Q: What does r2SCAN give for SbF3 in P2_12_12_1?
A: The formation energy relative to the convex hull is 5 meV per atom, the cohesive energy (E_coh) is 3.77 eV/atom, the mass density is 4.57 g/cm³ and the formation energy with SOC is -2.465 eV/atom.
As measured, SbF3 (Ama2) has a cohesive energy of 352 kcal/mol, or 3.82 eV per atom (298 K) and a density of 4.38 g/cm³. As measured, SbF3 (orthorhombic, Ama2) has a formation enthalpy of -915.5 kJ/mol (298 K).

Task: estimate the r²SCAN+rVV10 shifted to the HSE06 gap result for UTl2Br6 in P-1.
Answer: refractive index in the long-wavelength limit 1.95, high-frequency dielectric constant ε_∞ 3.81, real part of the complex refractive index at 589 nm 2.00, Δn (long-wavelength limit) 0.030, birefringence Δn at 589 nm 0.034 and reciprocal dispersive power 27

Task: estimate the r2SCAN result for PbAgCe in P6_3mc.
Answer: mass density 9.41 g/cm³

Task: estimate the r2SCAN result for Ni3MoCa2P4 in P-4m2.
Answer: ⟨q_Bader⟩(Ca) 1.39 e, ⟨q_Bader⟩(Mo) 0.62 e, ⟨q_Bader⟩(Ni) -0.10 e and ⟨q_Bader⟩(P) -0.78 e

Q: What does r²SCAN+rVV10 give for C7H13IO5 in C2?
A: The formation energy relative to the convex hull is 222 meV per atom, the cohesive energy (E_coh) is 4.29 eV/atom, the mass density is 2.06 g/cm³ and the formation energy with SOC is -0.439 eV/atom.

Q: What does r2SCAN give for Ti2S3 in Cc?
A: The modulus of hydrostatic compression is 81.0 GPa.

Task: estimate the r2SCAN result for Mg2CuSe3 in P6_3/mcm.
Answer: C_abs/V of a small sphere in water (400–700 nm) 6.6 μm²/μm³ and C_abs/V of a small sphere in water (700–1350 nm) 24 μm²/μm³

Q: What does r2SCAN give for Al5As2PSe3 in Pmm2?
A: The NN Al–Se separation is 2.32 Å, the NN Al–P separation is 2.37 Å and the NN Al–As separation is 2.44 Å.

Task: estimate the r²SCAN+rVV10 result for MgGdRbSe3 in Cmcm.
Answer: ⟨V_Bader⟩(Rb) 29.1 Å^3, ⟨V_Bader⟩(Gd) 17.6 Å^3, ⟨V_Bader⟩(Mg) 6.3 Å^3 and ⟨V_Bader⟩(Se) 41.8 Å^3

Task: estimate the r²SCAN+rVV10 result for GaRb3Cl6 in Cmc2_1.
Answer: occupation n_4p per Rb atom 6.0, occupied Rb 4p band centre relative to the VBM -9.13 eV, occupation n_4s per Ga atom 0.8, occupied Ga 4s band centre relative to the VBM -8.97 eV, occupation n_4p per Ga atom 1.5 and occupation n_3p per Cl atom 5.6

Task: estimate the r2SCAN result for Zn4Au5 in P6_3/mcm.
Answer: real part ε_1 of the complex permittivity for 633 nm light -18 and ε_2 at 633 nm 14

Task: estimate the r²SCAN+rVV10 result for SrCa2Ni in Cmcm.
Answer: spectral reflectance R(λ) at 450 nm 60 %, spectral reflectance R(λ) at 550 nm 63 %, spectral reflectance R(λ) at 633 nm 64 % and spectral reflectance R(λ) at 650 nm 64 %